Simulation summary

MS0 run on In4TeSeS2 (P1) (remark: doubtful: it includes the strain energy of another functional's geometry) finished: energy relative to the Cm order with 50% unlike pairs = -1.816 meV/atom
DFT (LDA) run on Ga3Al5As8 (Cm), 58% unlike-species pairs, Cm ordering (remark: doubtful: it includes the strain energy of another functional's geometry) finished: energy relative to the Cm order with 50% unlike pairs = 0.439 meV/atom
DFT-r2SCAN run on Cu2ZnGeTe3Se (P1), P1 order with 42% unlike pairs finished: energy relative to the Cm order with 50% unlike pairs = 2.347 meV/atom
DFT-PBEsol run on Si2GeC3 (Cm) finished: energy relative to the Cm order with 50% unlike pairs = 11.96 meV/atom
CAM-B3LYP run on Ag2CdGeSeTe3 (Aem2), Cm order with 42% unlike pairs (remark: doubtful: it includes the strain energy of another functional's geometry) finished: energy relative to the Cm order with 50% unlike pairs = 0.422 meV/atom
DFT-HSE06 run on Ti4CoNi3 (P-1), 50% unlike-species pairs, P-1 ordering (remark: doubtful: it includes the strain energy of another functional's geometry) finished: energy relative to the Cm order with 50% unlike pairs = -2.819 meV/atom
DFT-HSE06 run on Cu2ZnSiS3Te (Cc) (remark: doubtful: it includes the strain energy of another functional's geometry) finished: energy relative to the Cm order with 50% unlike pairs = 21.12 meV/atom